Calculated properties

Task: estimate the r²SCAN+U result for LiCr2AsO6 (space group No. 146).
Answer: me* in the ab plane 1.7 mₑ and effective electron mass in the c direction 2.8 mₑ

Q: What does r²SCAN+rVV10 give for HfZr2Se6 (space group No. 164)?
A: The me* in the ab plane is 0.42 mₑ and the effective electron mass in the c direction is 3.6 mₑ.

Q: What does DFT (r2SCAN) give for BaLa2ZnO5 (space group No. 140)?
A: The me* in the ab plane is 0.72 mₑ and the effective electron mass in the c direction is 2.5 mₑ.

Q: What does DFT (r2SCAN) give for KLu2CuS4 (space group No. 63)?
A: The electron m* (∥ a) is 0.29 mₑ, the electron mass parallel to the b-axis is 1.0 mₑ and the effective electron mass in the c direction is 2.9 mₑ.

Q: What does DFT (r2SCAN) give for Am5As2O10Cl (space group No. 12)?
A: The electron mass parallel to the b-axis is 10 mₑ and the electron m* (∥ a) is 33 mₑ.

Task: estimate the r²SCAN+U+rVV10 result for RbAgMnCl5 (space group No. 15).
Answer: effective electron mass in the c direction 0.43 mₑ and electron mass parallel to the b-axis 45 mₑ

Q: What does r²SCAN+U+rVV10 give for K2Mn3Br8 (space group No. 12)?
A: The electron mass parallel to the b-axis is 0.73 mₑ, the effective mass of electrons at an angle of 4° to the crystallographic c axis is 1.0 mₑ and the electron effective mass at 4° from the normal to the bc plane is 1.4 mₑ.

Task: estimate the r²SCAN+rVV10 result for Cs2SnBr5Cl (space group No. 107).
Answer: me* in the ab plane 0.39 mₑ and effective electron mass in the c direction 0.44 mₑ